| Crystal | Case | Theory | Remark | Result |
|---|---|---|---|---|
| amorphous InGaZnO4 of low density (4.75 g/cm³) | O atom (neighbours Zn at 2.05 Å (which has 4 O), In at 2.17 Å (5 O), In at 2.19 Å (3 O), In at 2.30 Å (6 O); 2.94 Å from the defect) at an O vacancy (charge 0; the missing O was bonded to 2 In and 1 Zn; nearest metals In at 1.8 Å, Zn at 2.2 Å, In at 2.5 Å, Ga at 3.3 Å and In at 3.6 Å) | r²SCAN | such values missed their lab check; a learned potential made the glass; includes a lasting rearrangement of the glass | NQCC C_Q for ¹⁷O -2.64 MHz; η (EFG) 0.44 |
| elementary step SiH2N(C(CH3)(NCH3))(CH3)* → SiH2* + Me-amd* over Ni-terminated δ-Ni2Si(100) in the b < a < c setting | Me-amd: N,N'-dimethylacetamidinate | harmonic transition-state theory on optB88-vdW//rev-vdW-DF2 | the same calculation in rev-vdW-DF2 missed its lab check on barriers; no saddle was found on the path | lg(k_fwd/s⁻¹) at 200 °C 9.5; lg(k_fwd/s⁻¹) at 300 °C 10.4; lg(k_fwd/s⁻¹) at 400 °C 11.0; 300 °C reverse rate constant per site at unit coverages, log10(k/s⁻¹) 11.7 |
| gas-phase reaction Al(CH3CH(CH2)CH3)2(N(CH3)2) → Al(CH3CH(CH2)CH3)(N(CH3)2)(CH3) + CH3CHCH2 | - | r²SCAN+rVV10//PBE0-D3(BJ) | not checked against measurements | ΔH_r(T = 298 K) 80.6 kJ mol⁻¹ |
| gas-phase EI fragmentation HfF4(CO) + e⁻ → [HfF3(CO)]⁺ + F + 2e⁻ | - | B2GP-PLYP-D3(BJ)//ωB97X-D3(BJ) | not checked against measurements | thermochemical threshold at 0 K 13.77 eV |
| third transition state in the aqueous cleavage of the Si-O bond of Si(OH)2F-OSi(OH)3 (a cluster model of SiO2) by acetic acid | 3 further explicit waters, etchant at 1 mol/L, associative path; at this point: Si-O breaks | B3LYP-D4/C-PCM | - | distance between the central Si and the leaving O 2.305 Å; magnitude of the imaginary wavenumber 124 1/cm |
| gaseous AlH(CH3)2 | N2 bath gas at 100 Pa, reactant at 10 Pa | CCSD(T)//PBE0-D3(BJ) | not checked against measurements | log10 of the equilibrium share of formula units existing as monomer at 100 °C -3.4; log10 of the equilibrium share of formula units existing as monomer at 200 °C -1.2; log10 of the equilibrium share of formula units existing as monomer at 300 °C -0.1; log10 of the equilibrium share of formula units existing as monomer at 400 °C 0.0 |
| P21/c HfO2 co-doped with 6.25% Y on the cation sublattice and 3.12% F on the anion sublattice | no applied stress, one SQS realization with cell contents Hf30Y2O62F2 | r²SCAN+rVV10 | - | effective coordination number of yttrium 6.9; mean bond distance of Y to its bonded neighbours 2.239 Å; effective coordination number of hafnium 6.7; mean bond distance of Hf to its bonded neighbours 2.127 Å; effective coordination number of oxygen 3.4; mean bond distance of O to its bonded neighbours 2.132 Å |
| AlMe3 adsorbed on GaN(0001), with OH on three in four of the top Ga atoms and H2O on the rest | coverage 0.95 per nm², reacted: split into AlCH3 (on O) and C2H6 (unbound), 2 Al-C bonds opened and 1 C-C bond formed | HSE06-D3//r²SCAN+rVV10 | not checked against measurements; electrons probably enter the slab's conduction band, so it's sensitive to the cell and method; the slab has an unscreened polarization field; counts from the monomer, though the vapour can be largely dimers; the surface is metastable, as it has a lower form; other products may be lower | reactive adsorption energy E_ads vs. gas-phase adsorbate (more negative = stronger binding) -1.17 eV |